non-polar orthorhombic (Pbcn) HfO2 with N on 3.12% of the anion sites and compensating vacancies on 1.56% of the O sites, clamped to the polar phase's (111) plane at +2% biaxial strain, in its own lowest orientation, Hf32O61N2 cell | HSE06 on r2SCAN+rVV10 geometries (remark: not checked against measurements) | highest filled level relative to the polar Pca21 film's (aligned at the anions): -0.12 eV | lowest empty level relative to the polar Pca21 film's (aligned at the anions): 0.06 eV
a-GaZnO (Ga:Zn = 1:2), Ga atom (bonded to 4 O; 3.78 Å from the defect) at an O vacancy holding one H (charge -1; as H on metal; the missing O was bonded to 3 Ga; nearest metals Ga at 1.5 Å, Ga at 1.9 Å, Ga at 2.0 Å, Zn at 2.5 Å and Zn at 3.4 Å) | LAK on r2SCAN geometries (remark: such values missed their lab check; a learned potential made the glass; it may ionize in a larger cell; metals trap two of the electrons, and in HSE06 such forms are almost never as stable as charge +1) | quadrupole coupling C_Q of ⁷¹Ga: -18.9 MHz
GaN(10-10):NH₂,H (one NH₂ per top Ga, one H per top N) + 2.0 HF nm⁻², reaction HF(g) → HF(surface, split or whole), 0.99 nm² cell | RPBE//r2SCAN+rVV10 (remark: not checked against measurements) | mean reaction energy (from zero up to this coverage): -1.18 eV | mean reaction energy (from 1.0 per nm² up to this coverage): -1.31 eV
CdS [F-43m], in shear on (111) along [1-10], other stresses relaxed | r2SCAN | true shear stress (at 1.4% shear strain): 0.17 GPa | true shear stress (at 3.5% shear strain): 0.41 GPa | true shear stress (at 7% shear strain): 0.80 GPa | true shear stress (at 10.5% shear strain): 1.15 GPa | true shear stress (at 14% shear strain): 1.44 GPa | true shear stress (at 17.5% shear strain): 1.68 GPa